First-principles data

formula	space group	case	method	remark	result	measured
Sc3InN4	Cmmm	-1% uniaxial strain along [001]	LDA	-	hole effective mass (harmonic mean over directions) 0.364 m0	-
hexagonal La2O3	P-3m1	-1% biaxial strain in the (0001) plane	GGA-PBEsol	-	lattice constant a 3.866 Å; c lattice constant 6.114 Å; mass density 6.838 g/cc; mean nearest-neighbor separation 2.403 Å; smallest first-neighbour distance of lanthanum 2.331 Å; longest La–neighbour distance in the first coordination sphere 2.690 Å	unstrained La2O3 (P-3m1): density 6.51 g/cm³ (approximate); unstrained La2O3 (hexagonal La2O3 type, P-3m1): a = 3.93, c = 6.12 Å (X-ray diffraction)
bismuth oxytelluride	I4/mmm, tetragonal	-	r²SCAN	-	volume per atom 20 A^3/atom	-
Sn2Ni2CuAg3	P-4m2, tetragonal	ε_biax = +1.6% in the (001) plane	BLYP	doubtful: it relaxed to a cell whose proportions differ from the given one's by over 8%	volume per atom 18 A^3/atom	-